* substitutional P on the Al sublattice at the Σ7 (321)/[-111] STGB in CsCl-type RuAl, on an Al site at a distance of 1.5 Å from the grain boundary plane, 1 solute atom per 1.00 nm² of boundary: r2SCAN (remark: not checked against measurements) ΔE_seg from a substitutional site in bulk RuAl (negative = attractive) -0.01 eV